First-principles data

compound  space group  case  method  remark  result
EtOH adsorbed on GaN(10-10), with one NH2 on each top Ga and one H on each top N  -  coverage 1.01 × 10¹⁴ cm⁻², molecular state  ωB97M-V//r²SCAN+rVV10  not checked against measurements  adsorption energy E_ads (negative = exothermic) -0.64 eV
zinc-blende GaSb  F-43m  complex of a vacant Sb site and H at an interstitial site, charge +2, C3v symmetry, local vibrational mode: the highest of 2, mainly a stretch of Ga-H  r2SCAN  -  anharmonic fundamental frequency in the independent-mode approximation 1654 cm-1; first-overtone band position including anharmonicity 3218 cm-1; anharmonic fundamental frequency with H replaced by D 1196 cm-1; anharmonic H/D frequency ratio 1.383; percentage change in wavenumber from harmonic to anharmonic -5.0 %
Na adatom (single, isolated) on monolayer h-BN  -  -  transition-state theory on rev-vdW-DF2  the same calculation in r2SCAN+rVV10 missed its lab check on barriers; a barrier under about 0.01 eV isn't resolved; the prefactor is assumed, and may be tenfold off; only a scale, as the barrier is under 3 kT  k_hop per path along the easiest direction (T = 25 °C) 5.7e+12 s⁻¹; k_hop per path along the easiest direction (T = 100 °C) 7.3e+12 s⁻¹; k_hop per path along the easiest direction (T = 250 °C) 1e+13 s⁻¹; k_hop per path along the easiest direction (T = 400 °C) 1.4e+13 s⁻¹
amorphous InZnO_x (In/Zn = 1/5)  -  O atom (bonded to 1 In and 3 Zn; 2.64 Å from the defect) at an O vacancy (charge 0; the missing O was bonded to 1 In and 3 Zn; nearest metals Zn at 1.3 Å, Zn at 1.5 Å, Zn at 2.1 Å, In at 2.6 Å and In at 3.4 Å)  r2SCAN  such values missed their lab check; a learned potential made the glass; includes a lasting rearrangement of the glass  ¹⁷O C_Q -3.20 MHz; quadrupolar asymmetry 0.39
pristine AlN(10-10)  -  recoil ejection of Al from the surface, 25° off-normal (outward) kick at a random open azimuth to the Al with 3 Al-N bonds to the surface, height 0.21 Å below the highest atom, 15.51 eV, one trajectory, 0.93 nm² cell, 0 K  r²SCAN molecular dynamics  -  increase in potential energy at t = 6.11 fs 1.98 eV; increase in potential energy at t = 11.86 fs 4.35 eV; increase in potential energy at t = 18.24 fs 6.29 eV; increase in potential energy at t = 25.38 fs 7.63 eV; increase in potential energy at t = 34.5 fs 8.73 eV; increase in potential energy at t = 43.03 fs 9.72 eV
SiH2Cl2* → SiHCl2* + H* on Si-terminated IrSi(011) (b < a < c) with 8.9 Cl nm⁻² preadsorbed  -  1.57 nm² surface supercell  rev-vdW-DF2  -  transition-state Si–H bond length for the bond being broken 1.73 Å; absolute value of the transition-state imaginary frequency, frozen slab 98 cm-1; q_Bader(ads) at the TS 0.09 e; zero-point energy contribution to the forward activation barrier -0.03 eV
MgO  Fm-3m  complex of Sc substituting for Mg and Sc substituting for Mg, ground-state configuration in each charge state  r2SCAN  the supercell may bias an open shell's anisotropy; not checked against measurements  min. slope of formation energy vs. (001) biaxial tensile strain across orientational variants of the defect, q = +1, E_F = VBM -156 meV/%; max. slope of formation energy vs. (001) biaxial tensile strain across orientational variants of the defect, q = +1, E_F = VBM -136 meV/%; rate of change of the formation energy with uniaxial-stress tensile strain along [110], q = +1, Fermi energy at the valence band edge, lowest value over orientations -100 meV/%; formation energy change per unit tensile strain under [110] uniaxial stress, highest value over orientations, q = +1, E_F at the valence band maximum -49 meV/%
zinc-blende InP  F-43m  complex of C substituting for P and Si substituting for In, charge 0, C3v symmetry, local vibrational mode: the 5th highest of 6 found about its light atoms, in a phonon gap  r2SCAN  its lab check passed, but had no case like this; further local modes may be missing  harmonic wavenumber ν̃ 229 cm-1; ω_harm (¹²C → ¹³C at the defect's C) 228 cm-1; harmonic vibrational frequency with silicon-30 substituted for the defect's silicon-28 atom 227 cm-1
NH2/NH-terminated β-Si3N4(0001) (6.0 NH2/nm², 6.0 NH/nm²)  -  etch step (*N)2(*NH)Si(SH) + HF(g) + H2O(g) → (*N)2SiF(SH) + *NH2 + H2O(g) (HF breaking the Si-N back bond (to *NH), with H2O as the proton's relay), 1.50 nm² supercell  r²SCAN+rVV10  a proton is already shared or passed in the adsorbed state  zero-point energy correction to the barrier relative to the adsorbed reactant 0.01 eV; zero-point energy correction to the co-adsorption energy of the two reactant molecules 0.22 eV
rutile GeO2  -  complex of As substituting for Ge and a vacant O site, charge 0, spin 1/2, about Cs symmetry, nucleus: O with 3 Ge at 1.85 to 1.94 Å, 1.94 Å from the atom with the most spin  PBEsol on HSE06 geometries  this charge is never the stable one  ¹⁷O hyperfine coupling (A_xx + A_yy + A_zz)/3 -70.0 MHz; anisotropic part b of the ¹⁷O hyperfine interaction (A∥ = a_iso + 2b) -8.86 MHz; nuclear quadrupole coupling constant of ¹⁷O 7.62 MHz; integrated spin magnetization in the atom's Voronoi volume 0.062 electrons
breakup of the adsorbed ruthenium complex Ru(cyclo[CH2CHCHCHCHCH])(C6H6) into surface-bound Ru(C6H6) and cyclo[CH2CHCHCHCHCH] fragments on RuAl(110) terminated by aluminum and ruthenium  -  -  RPBE//rev-vdW-DF2  this method puts whole depositions too far uphill; an adsorbate's ring lies on the surface, and has nearly left its metal  reaction energy with each species adsorbed separately -1.55 eV
Si0.5Ge0.5(100)-2×1 passivated with one chlorine atom per dimer atom  -  one impact of a neutral 50 eV Ar atom, perpendicular impact on a slab at 0 K, lateral offsets of 1.58 Å from Cl lying 1.9 Å above the uppermost host atom and 1.82 Å from Si lying 2.5 Å below it, depth positive below that atom  r²SCAN molecular dynamics  one trajectory, not a mean  increase in potential energy at t = 0.8 fs -0.02 eV; increase in potential energy at t = 5 fs 0.04 eV; increase in potential energy at t = 9.2 fs 0.65 eV; increase in potential energy at t = 13.5 fs 3.31 eV; increase in potential energy at t = 17.9 fs 8.18 eV; increase in potential energy at t = 22.6 fs 8.95 eV